Computed values

When Ge–Ge scission by HF in aqueous media (germanium modeled as the Ge(GeH3)3–GeH3 cluster) (microsolvated by 3 additional H2O, c(etchant) = 1 mol/L, direct path without an adduct) is calculated with ωB97M-V/C-PCM//B3LYP-D4 (remark: this method missed its lab check; the change with temperature is unreliable; ωB97M-V's barriers for Ge and SiGe are far above those from measured etch rates), the log10 of the per-bond transition state theory rate in s⁻¹ at 80 °C in 1 M etchant is -17.1.

We ran ωB97M-V/C-PCM//B3LYP-D4 on the aqueous cleavage of the Hf-O bond of HfF3-OSi(OH)3 (a cluster model of a silicate of Hf) by acid hydrolysis with H3O⁺ (extra explicit H2O: 3, etchant: 1 mol/L, reaction type: hydrolysis) (remark: this method missed its lab check; the change with temperature is unreliable; the metal has fewer neighbors than in many solids, so may react far more easily than its film; the metal may hold too few waters; ωB97M-V's barriers on metals are below measured ones; forms with a further bridge, which can be much lower, were left out) and found that its log10 of the per-bond transition state theory rate in s⁻¹ at 80 °C in 1 M etchant is 8.1 and its log10 of the per-bond transition state theory rate in s⁻¹ at 160 °C in 1 M etchant is 8.9.

We ran PBE0-D3(BJ)/SMD//B3LYP-D4 on the aqueous cleavage of the Ge-H bond of GeH(GeH3)2-H (a cluster model of germanium) by HF with acetic acid (microsolvated by 3 additional H2O, c(preassociated etchant) = 1 mol/L, direct path without an adduct) (remark: this method missed its lab check; the change with temperature is unreliable; ωB97M-V's barriers for Ge and SiGe are far above those from measured etch rates) and found that its log10 of the reaction rate per bond in 1/s from the Eyring equation at 80 °C with the preassociated etchant complex at 1 M is -7.9.

When hydrolysis of the Si–Ge bond in the SiGe cluster model SiH2(OH)-Ge(SiH3)3 by H2O in aqueous solution (3 additional explicit water molecules, pure water, associative mechanism) is calculated with PBE0-D3(BJ)/SMD//B3LYP-D4 (remark: this method missed its lab check; the change with temperature is unreliable; ωB97M-V's barriers for Ge and SiGe are far above those from measured etch rates), the log₁₀(k_TST/s⁻¹) per bond (pure H₂O, 80 °C) is 3.5 and the log₁₀(k_TST/s⁻¹) per bond (pure H₂O, 160 °C) is 3.9.

When the aqueous cleavage of the Ge-O bond of GeH2(SiH3)-OH (a cluster model of SiGe) by HF (3 further explicit waters, etchant at 1 mol/L, associative path) is calculated with LC-ωPBE-D3(BJ)/SMD//B3LYP-D4 (remark: this method missed its lab check; the change with temperature is unreliable), the log10 of the per-bond transition state theory rate in s⁻¹ at 80 °C in 1 M etchant is 2.2.

We ran DLPNO-CCSD(T)/CBS//B3LYP-D4 plus ωB97M-V/SMD solvation on the hydrolytic cleavage of the Si-Si bond of SiH2(OH)-SiH2SiH3 in liquid water (cluster model for Si) (direct mechanism in pure water, no adduct, 3 extra explicit H2O) (remark: this method missed its lab check; the change with temperature is unreliable) and found that its log₁₀(k_TST/s⁻¹) per bond (pure H₂O, 80 °C) is -4.1 and its log₁₀(k_TST/s⁻¹) per bond (pure H₂O, 160 °C) is -2.4.

When the aqueous cleavage of the Si-H bond of Si(SiH3)(CH3)(OH)-H (a cluster model of silicon with carbon) by HF (with 3 extra explicit water molecules and 1 M etchant, via an associative route) is calculated with LC-ωPBE-D3(BJ)/SMD//B3LYP-D4 (remark: this method missed its lab check; the change with temperature is unreliable), the log10 of the per-bond transition state theory rate in s⁻¹ at 80 °C in 1 M etchant is 0.5.

When H2O2-mediated Ge–O bond scission in the SiGe model cluster GeH2(SiH3)-OH in water without cleavage of the etchant's O–O bond (with 3 extra explicit water molecules and 1 M etchant, via an associative route) is calculated with ωB97M-V/C-PCM//B3LYP-D4 (remark: this method missed its lab check; the change with temperature is unreliable), the log10 of the per-bond transition state theory rate in s⁻¹ at 80 °C in 1 M etchant is -3.0.

When Si-O bond breaking by H2O, with assistance from H3PO4, in the water-solvated Si(OSiH3)F2-OSiH3 cluster model of SiO2 (with 3 extra explicit water molecules and 1 M etchant, via an associative route) is calculated with LC-ωPBE-D3(BJ)/SMD//B3LYP-D4 (remark: this method missed its lab check; the change with temperature is unreliable), the log10 of the per-bond transition state theory rate in s⁻¹ at 80 °C in 1 M etchant is 2.7 and the log10 of the per-bond transition state theory rate in s⁻¹ at 160 °C in 1 M etchant is 2.4.

We ran LC-ωPBE-D3(BJ)/SMD//B3LYP-D4 on the aqueous cleavage of the Si-N bond of SiF3-NH2 (a cluster model of silicon nitride) by acid hydrolysis with H3O⁺ (3 further explicit waters, etchant at 1 mol/L, associative path) (remark: this method missed its lab check; the change with temperature is unreliable; probably too high, as the hydronium must stay beside the bond; ωB97M-V's Si-N barriers are far below those from measured etch rates) and found that its log10 of the per-bond transition state theory rate in s⁻¹ at 80 °C in 1 M etchant is 2.7 and its log10 of the per-bond transition state theory rate in s⁻¹ at 160 °C in 1 M etchant is 2.7.

We ran r²SCAN-D4/SMD//B3LYP-D4 on F⁻ attack on a Si(NH2)3-CH2SiH3 cluster representing SiCN with Si–C bond rupture in aqueous medium (with 3 extra explicit water molecules and 1 M etchant, via an associative route) (remark: this method missed its lab check; the change with temperature is unreliable) and found that its log10 of the per-bond transition state theory rate in s⁻¹ at 80 °C in 1 M etchant is -9.0.

We ran LC-ωPBE-D3(BJ)/SMD//B3LYP-D4 on F⁻ attack on a Si(CH3)(OH)2-NHSiH3 cluster representing SiCN with Si–N bond rupture in aqueous medium (with 3 extra explicit water molecules and 1 M etchant, via an associative route) (remark: this method missed its lab check; the change with temperature is unreliable; ωB97M-V's Si-N barriers are far below those from measured etch rates) and found that its log10 of the per-bond transition state theory rate in s⁻¹ at 80 °C in 1 M etchant is -1.0.

When Si–N bond scission by aqueous HF/HCl in the SiN_x model cluster Si(NH2)3-NHSiH3 (3 additional explicit water molecules, 1 M preassociated etchant, associative pathway) is calculated with PBE0-D3(BJ)/SMD//B3LYP-D4 (remark: this method missed its lab check; the change with temperature is unreliable; probably overstates the barrier, as another protonated group would leave first; ωB97M-V's Si-N barriers are far below those from measured etch rates), the log10 of the reaction rate per bond in 1/s from the Eyring equation at 80 °C with the preassociated etchant complex at 1 M is 3.7.

We ran PBE0-D3(BJ)/SMD//B3LYP-D4 on OH⁻-induced splitting of Si(OH)3-OSi(OH)3 (SiO2 model cluster) at its Si–O bond under aqueous conditions (with 2 extra explicit water molecules and 1 M etchant, via an associative route) (remark: this method missed its lab check; the change with temperature is unreliable) and found that its log10 of the per-bond transition state theory rate in s⁻¹ at 80 °C in 1 M etchant is 5.6.

When the aqueous cleavage of the B-N bond of B(OH)2-NHB(NH2)2 (a cluster model of boron nitride) by HF (3 further explicit waters, etchant at 1 mol/L, associative path) is calculated with PBE0-D3(BJ)/SMD//B3LYP-D4 (remark: this method missed its lab check; the change with temperature is unreliable), the log10 of the per-bond transition state theory rate in s⁻¹ at 80 °C in 1 M etchant is 2.1.

When the wet-etch step in which aqueous HF2⁻ cleaves the SiC or SiCO model cluster Si(OH)3-CH2SiH3 at the Si-C bond (no further explicit waters, etchant at 1 mol/L, associative path) is calculated with r²SCAN-D4/SMD//B3LYP-D4 (remark: this method missed its lab check; the change with temperature is unreliable; B3LYP-D4 and ωB97M-V disagree, so the saddle may be misplaced; with so few waters the separated reactants lie too high, so the etchant seems too reactive), the log10 of the per-bond transition state theory rate in s⁻¹ at 80 °C in 1 M etchant is -4.5.

When the aqueous-phase reaction of OH⁻ with Si(OSiH3)2(OH)-Cl (a cluster representing SiO2 with residual chlorine) that breaks the Si–Cl bond (microsolvated by 3 additional H2O, c(etchant) = 1 mol/L, direct path without an adduct) is calculated with LC-ωPBE-D3(BJ)/SMD//B3LYP-D4 (remark: this method missed its lab check; the change with temperature is unreliable), the log10 of the per-bond transition state theory rate in s⁻¹ at 80 °C in 1 M etchant is 4.8.

We ran ωB97M-V/C-PCM//B3LYP-D4 on hydrolysis of the Si–Sn bond in the SiGeSn cluster model SiH3-SnH3 by H2O in aqueous solution (direct mechanism in pure water, no adduct, 3 extra explicit H2O) (remark: this method missed its lab check; the change with temperature is unreliable) and found that its log₁₀(k_TST/s⁻¹) per bond (pure H₂O, 80 °C) is 0.3 and its log₁₀(k_TST/s⁻¹) per bond (pure H₂O, 160 °C) is 1.5.

We ran ωB97M-V/C-PCM//B3LYP-D4 on the rupture of the Nb–N linkage of NbO(OH)2-NHNbO(OH)2, a molecular model of the oxidised niobium nitride surface, by the F⁻ anion in aqueous medium (explicit solvation by 3 further H2O, 1 mol dm⁻³ etchant, mechanism in which the metal first coordinates the new ligand) (remark: this method missed its lab check; the change with temperature is unreliable; the vibrations don't confirm a saddle; the metal has fewer neighbors than in many solids, so may react far more easily than its film; the metal may hold too few waters; ωB97M-V's barriers on metals are below measured ones; forms with a further bridge, which can be much lower, were left out) and found that its log10 of the per-bond transition state theory rate in s⁻¹ at 80 °C in 1 M etchant is 4.4.

We ran ωB97M-V/C-PCM//B3LYP-D4 on the Zr-O bond-breaking step in the wet etch of Zr(OH)3-OSi(OH)3 (cluster model of Zr silicate) by aqueous H2O2 (O-O bond retained) (explicit solvation by 3 further H2O, 1 mol dm⁻³ etchant, mechanism in which the metal first coordinates the new ligand) (remark: this method missed its lab check; the change with temperature is unreliable; the metal has fewer neighbors than in many solids, so may react far more easily than its film; the metal may hold too few waters; ωB97M-V's barriers on metals are below measured ones; forms with a further bridge, which can be much lower, were left out) and found that its log10 of the per-bond transition state theory rate in s⁻¹ at 80 °C in 1 M etchant is 4.2.

When the H3PO4 pathway for Si–N cleavage of the SiO_xN_y model cluster Si(NHSiH3)(OSiH3)(OH)-NHSiH3 in water (with 3 extra explicit water molecules and 1 M etchant, via an associative route) is calculated with LC-ωPBE-D3(BJ)/SMD//B3LYP-D4 (remark: this method missed its lab check; the change with temperature is unreliable; ωB97M-V's Si-N barriers are far below those from measured etch rates), the log10 of the per-bond transition state theory rate in s⁻¹ at 80 °C in 1 M etchant is 4.2 and the log10 of the per-bond transition state theory rate in s⁻¹ at 160 °C in 1 M etchant is 3.6.

We ran PBE0-D3(BJ)/SMD//B3LYP-D4 on the cleavage of the Ge–H bond in Ge(OH)3-H by aqueous HF (with 3 extra explicit water molecules and 1 M etchant, via an associative route) (remark: this method missed its lab check; the change with temperature is unreliable; ωB97M-V's barriers for Ge and SiGe are far above those from measured etch rates) and found that its log10 of the per-bond transition state theory rate in s⁻¹ at 80 °C in 1 M etchant is -5.7.

When H3O⁺-mediated hydrolysis of the Si–C bond of the SiC or SiCO model cluster Si(OH)3-CH2SiH3 in water (no further explicit waters, etchant at 1 mol/L, direct path with no adduct) is calculated with PBE0-D3(BJ)/SMD//B3LYP-D4 (remark: this method missed its lab check; the change with temperature is unreliable; with so few waters the separated reactants lie too high, so the etchant seems too reactive), the log10 of the per-bond transition state theory rate in s⁻¹ at 80 °C in 1 M etchant is -5.0 and the log10 of the per-bond transition state theory rate in s⁻¹ at 160 °C in 1 M etchant is -2.0.

When Si-Si bond cleavage in Si(OH)F2-SiH3 (a cluster model of silicon) by OH⁻ in aqueous solution (with 3 extra explicit water molecules and 1 M etchant, via an associative route) is calculated with ωB97M-V/C-PCM//B3LYP-D4 (remark: this method missed its lab check; the change with temperature is unreliable), the log10 of the per-bond transition state theory rate in s⁻¹ at 80 °C in 1 M etchant is 5.8.

We ran LC-ωPBE-D3(BJ)/SMD//B3LYP-D4 on the aqueous cleavage of the Al-O bond of Al(OH)2(H2O)-OSi(OH)3 (a cluster model of a silicate of Al) by oxalic acid (explicit solvation by 3 further H2O, 1 mol dm⁻³ etchant, mechanism in which the metal first coordinates the new ligand) (remark: this method missed its lab check; the change with temperature is unreliable; the metal has fewer neighbors than in many solids, so may react far more easily than its film; the metal may hold too few waters; ωB97M-V's barriers on metals are below measured ones; forms with a further bridge, which can be much lower, were left out) and found that its log10 of the per-bond transition state theory rate in s⁻¹ at 80 °C in 1 M etchant is 4.4.

We ran ωB97M-V/C-PCM//B3LYP-D4 on silicon oxidation by aqueous Cl2 in the cluster approximation (Si-Si bond of Si(SiH3)2(OH)-SiH3) (3 additional explicit water molecules, 1 M etchant, single-step oxidation) (remark: this method missed its lab check; the change with temperature is unreliable) and found that its log10 of the per-bond transition state theory rate in s⁻¹ at 80 °C in 1 M etchant is -0.2.

When the aqueous cleavage of the Si-N bond of Si(NH2)3-N(SiH3)2 (a cluster model of silicon nitride) by acetic acid (with 3 extra explicit water molecules and 1 M etchant, via an associative route) is calculated with r²SCAN-D4/SMD//B3LYP-D4 (remark: this method missed its lab check; the change with temperature is unreliable; probably overstates the barrier, as another protonated group would leave first; ωB97M-V's Si-N barriers are far below those from measured etch rates), the log10 of the per-bond transition state theory rate in s⁻¹ at 80 °C in 1 M etchant is -2.5.

When the aqueous oxidation of the Ge-Si bond of GeH2(SiH3)-SiH3 (a cluster model of SiGe) by peracetic acid with HF (+3 explicit H2O, [preassociated etchant] = 1 M, one-step oxidation) is calculated with ωB97M-V/C-PCM//B3LYP-D4 (remark: this method missed its lab check; the change with temperature is unreliable; ωB97M-V's barriers for Ge and SiGe are far above those from measured etch rates), the log10 of the reaction rate per bond in 1/s from the Eyring equation at 80 °C with the preassociated etchant complex at 1 M is -5.9.

When F⁻ attack on an In(OH)F(H2O)-OIn(OH)2(H2O) cluster representing In2O3 with In–O bond rupture in aqueous medium (explicit solvation by 3 further H2O, 1 mol dm⁻³ etchant, mechanism in which the metal first coordinates the new ligand) is calculated with ωB97M-V/C-PCM//B3LYP-D4 (remark: this method missed its lab check; the change with temperature is unreliable; rough, as its top isn't a saddle; the metal has fewer neighbors than in many solids, so may react far more easily than its film; the metal may hold too few waters; ωB97M-V's barriers on metals are below measured ones; forms with a further bridge, which can be much lower, were left out), the log10 of the per-bond transition state theory rate in s⁻¹ at 80 °C in 1 M etchant is 5.8.

We ran ωB97M-V/C-PCM//B3LYP-D4 on aqueous silicon–hydrogen bond oxidation in the Si(GeH3)F2–H cluster model of SiGe with H2O2 as the oxidant (explicit solvation by 3 extra waters, 1 molar etchant, oxidation in more than one elementary step) (remark: this method missed its lab check; the change with temperature is unreliable; probably too high, as this functional overestimates saddles with a long O-O bond) and found that its log10 of the per-bond transition state theory rate in s⁻¹ at 80 °C in 1 M etchant is -3.9.

When Si-F hydrolysis of SiH2(SiH3)-F by H2O (halogen-etched Si cluster model, aqueous) (3 additional explicit water molecules, pure water, associative mechanism) is calculated with r²SCAN-D4/SMD//B3LYP-D4 (remark: this method missed its lab check; the change with temperature is unreliable), the log₁₀(k_TST/s⁻¹) per bond (pure H₂O, 80 °C) is 3.6 and the log₁₀(k_TST/s⁻¹) per bond (pure H₂O, 160 °C) is 3.8.

When the aqueous cleavage of the Si-O bond of Si(OH)2F-OSi(OH)3 (a cluster model of SiO2) by OH⁻ (1 further explicit water, etchant at 1 mol/L, associative path) is calculated with DLPNO-CCSD(T)/CBS//B3LYP-D4 plus ωB97M-V/SMD solvation (remark: this method missed its lab check; the change with temperature is unreliable; with so few waters the separated reactants lie too high, so the etchant seems too reactive), the log10 of the per-bond transition state theory rate in s⁻¹ at 80 °C in 1 M etchant is 6.7.